{"compound": "Pt2CdZn", "space_group": "#123", "method": "r2SCAN+SOC", "remark": "The undoped crystal's own electrons and holes change the coefficient by 10 μV/K or more up to 10²¹ per cm³ at 300 K, up to 10²¹ at 600 K and up to 10²¹ at 900 K, and the second set's often at heavier doping and lower temperature too. Those values hang on the overlap, and on giving electrons and holes the same relaxation time", "undoped conductivity over relaxation time (a, 300 K) [×10¹⁸ per Ω m s]": 840, "undoped conductivity over relaxation time (a, 600 K) [×10¹⁸ per Ω m s]": 850, "undoped conductivity over relaxation time (a, 900 K) [×10¹⁸ per Ω m s]": 850, "undoped conductivity over relaxation time (c, 300 K) [×10¹⁸ per Ω m s]": 1200, "undoped conductivity over relaxation time (c, 600 K) [×10¹⁸ per Ω m s]": 1200, "undoped conductivity over relaxation time (c, 900 K) [×10¹⁸ per Ω m s]": 1200}
{"compound": "MgAl2Te2Se2", "space_group": "P1", "system": "at 300 K", "method": "r2SCAN+rVV10", "frequency below which heat is carried in 100 nm grains (50%) [cm-1]": 47, "frequency below which heat is carried in 100 nm grains (90%) [cm-1]": 100}
{"compound": "BaLaAuTe3", "space_group": "#63", "system": "hole transport", "method": "r2SCAN+SOC", "remark": "The undoped crystal's own electrons and holes change the coefficient by 10 μV/K or more up to 10¹⁸ per cm³ at 900 K, and the second set's often at heavier doping and lower temperature too. Those values hang on the gap, and on giving electrons and holes the same relaxation time. r2SCAN usually makes a gap too narrow. HSE06 gives these bands a gap of 1.17 eV", "Seebeck coefficient at 900 K (doping 1e+18 per cm³) [μV/K]": 556, "Seebeck coefficient at 900 K (doping 1e+19 per cm³) [μV/K]": 399, "Seebeck coefficient at 900 K (doping 1e+20 per cm³) [μV/K]": 218, "Seebeck coefficient at 900 K (doping 1e+21 per cm³) [μV/K]": 76}
{"compound": "BaSn(PO4)2", "space_group": "P-3", "system": "at 600 K", "method": "r²SCAN", "lattice thermal conductivity (a) [W/(m K)]": 1.6, "lattice thermal conductivity (b) [W/(m K)]": 1.6, "lattice thermal conductivity (c) [W/(m K)]": 0.96}
{"compound": "Na5InS4", "space_group": "#11", "system": "at a temperature of 300 K", "method": "r²SCAN", "lattice thermal conductivity [W/(m K)]": 0.91, "isotopically pure lattice thermal conductivity [W/(m K)]": 0.91, "lattice thermal conductivity in 100 nm grains [W/(m K)]": 0.83, "lattice thermal diffusivity [mm²/s]": 0.55, "isochoric heat capacity [MJ/(m³ K)]": 1.67, "heat capacity weighted anharmonic linewidth percent of frequency": 6.4}
{"compound": "PtSi3As2", "space_group": "#1", "method": "r²SCAN", "remark": "signs depend on the cell's orientation", "piezoelectric strain coefficient (d31) [pC/N]": -0.6, "piezoelectric strain coefficient (d32) [pC/N]": -0.5, "piezoelectric strain coefficient (d33) [pC/N]": 1.4, "piezoelectric strain coefficient (d34) [pC/N]": -3.3, "piezoelectric strain coefficient (d35) [pC/N]": 0.6, "piezoelectric strain coefficient (d36) [pC/N]": 0.0}
{"compound": "C1b MnPtSb", "method": "r²SCAN", "vibrational free energy (50 K) [meV/atom]": 25, "vibrational free energy (100 K) [meV/atom]": 20, "vibrational free energy (200 K) [meV/atom]": -3, "vibrational free energy (298 K) [meV/atom]": -37, "vibrational free energy (600 K) [meV/atom]": -185, "vibrational free energy (1000 K) [meV/atom]": -441}
{"compound": "shirokshinite (KNaMg2Si4O10F2)", "method": "r²SCAN", "nearest neighbours (Si–O) [Å]": 1.58, "nearest neighbours (Mg–F) [Å]": 1.99, "nearest neighbours (Na–F) [Å]": 2.22, "nearest neighbours (K–O) [Å]": 3.06}
{"compound": "CuIn5S8", "space_group": "F-43m", "method": "r²SCAN", "rms displacement along one axis at 0 K (Cu) [Å]": 0.055, "rms displacement along one axis at 0 K (In) [Å]": 0.041, "rms displacement along one axis at 0 K (S) [Å]": 0.051}
{"compound": "YBO2Te", "space_group": "#36", "method": "r²SCAN", "remark": "signs depend on the cell's orientation", "piezoelectric stress coefficient (e15) [C/m²]": 0.00, "piezoelectric stress coefficient (e24) [C/m²]": 0.03, "piezoelectric stress coefficient (e31) [C/m²]": 0.03, "piezoelectric stress coefficient (e32) [C/m²]": -0.05, "piezoelectric stress coefficient (e33) [C/m²]": -0.07}
{"compound": "Y2O2(O2)", "space_group": "C2/m", "method": "r²SCAN", "rms displacement at 298 K (Y, a) [Å]": 0.069, "rms displacement at 298 K (Y, b) [Å]": 0.063, "rms displacement at 298 K (Y, c) [Å]": 0.063, "rms displacement at 298 K (O, a) [Å]": 0.077, "rms displacement at 298 K (O, b) [Å]": 0.078, "rms displacement at 298 K (O, c) [Å]": 0.078}
{"compound": "Mg2CoCr3S8", "space_group": "#166", "method": "r²SCAN", "highest phonon frequency [cm-1]": 423, "highest longitudinal phonon frequency at gamma [cm-1]": 414, "mean phonon frequency [cm-1]": 261, "Debye temperature of the mean phonon frequency [K]": 500, "widest phonon gap [cm-1]": 0, "zero point energy [meV/atom]": 48.5}
{"compound": "InPSeS3", "space_group": "#1", "system": "electron transport", "method": "r2SCAN+SOC", "Seebeck coefficient at 900 K (doping 1e+18 per cm³) [μV/K]": -713, "Seebeck coefficient at 900 K (doping 1e+19 per cm³) [μV/K]": -515, "Seebeck coefficient at 900 K (doping 1e+20 per cm³) [μV/K]": -321, "Seebeck coefficient at 900 K (doping 1e+21 per cm³) [μV/K]": -147}
{"compound": "GdPdP", "space_group": "#194", "method": "r²SCAN", "vibrational free energy (50 K) [meV/atom]": 28, "vibrational free energy (100 K) [meV/atom]": 24, "vibrational free energy (200 K) [meV/atom]": 2, "vibrational free energy (298 K) [meV/atom]": -31, "vibrational free energy (600 K) [meV/atom]": -175, "vibrational free energy (1000 K) [meV/atom]": -426}
{"compound": "Ca5MgTe6", "space_group": "C2/m", "system": "at 300 K", "method": "r2SCAN+rVV10", "frequency below which heat is carried (50%) [cm-1]": 38, "frequency below which heat is carried (90%) [cm-1]": 91}
{"compound": "2H-CuFeO2", "space_group": "#194", "method": "r2SCAN+U", "thermal pressure at 300 K (a) [MPa/K]": 2.7, "thermal pressure at 300 K (b) [MPa/K]": 2.7, "thermal pressure at 300 K (c) [MPa/K]": 2.1}
{"compound": "IO2F", "space_group": "#19", "system": "hole transport", "method": "HSE06+SOC", "Seebeck coefficient at 900 K (doping 1e+18 per cm³) [μV/K]": 789, "Seebeck coefficient at 900 K (doping 1e+19 per cm³) [μV/K]": 591, "Seebeck coefficient at 900 K (doping 1e+20 per cm³) [μV/K]": 393, "Seebeck coefficient at 900 K (doping 1e+21 per cm³) [μV/K]": 198}
{"compound": "AlCr5Se8", "space_group": "F-43m", "system": "at 300 K", "method": "r²SCAN", "median free path (heat carriers) [nm]": 150, "median speed (heat carriers) [km/s]": 2.4, "median lifetime (heat carriers) [ps]": 40}
{"compound": "beta-HBO2", "system": "electron transport", "method": "r2SCAN+SOC", "highest power factor over relaxation time (300 K) [×10¹⁰ W/(m K² s)]": 3.2, "highest power factor over relaxation time (600 K) [×10¹⁰ W/(m K² s)]": 11, "highest power factor over relaxation time (900 K) [×10¹⁰ W/(m K² s)]": 22}
{"compound": "ZnInGaTe4", "space_group": "#82", "method": "r2SCAN+rVV10", "rms displacement along one axis at 0 K (Zn) [Å]": 0.051, "rms displacement along one axis at 0 K (In) [Å]": 0.043, "rms displacement along one axis at 0 K (Ga) [Å]": 0.047, "rms displacement along one axis at 0 K (Te) [Å]": 0.041}
{"compound": "TmPO4", "space_group": "I41/amd", "method": "r²SCAN", "highest phonon frequency [cm-1]": 1195, "highest longitudinal phonon frequency at gamma [cm-1]": 1195, "mean phonon frequency [cm-1]": 484, "Debye temperature of the mean phonon frequency [K]": 929, "widest phonon gap [cm-1]": 300, "zero point energy [meV/atom]": 90.1}
{"compound": "RbZnP3O9", "space_group": "#155", "method": "r²SCAN", "mean electronic permittivity": 2.27}
{"compound": "Sc4P3Se", "space_group": "#65", "method": "r²SCAN", "phonon-limited resistivity at 300 K [μΩ cm]": 15.0}
{"compound": "Sr2Zn2O2SeS", "space_group": "#156", "system": "hole transport", "method": "HSE06+SOC", "Seebeck coefficient at 300 K (doping 1e+18 per cm³) [μV/K]": 455, "Seebeck coefficient at 300 K (doping 1e+19 per cm³) [μV/K]": 257, "Seebeck coefficient at 300 K (doping 1e+20 per cm³) [μV/K]": 78, "Seebeck coefficient at 300 K (doping 1e+21 per cm³) [μV/K]": 38}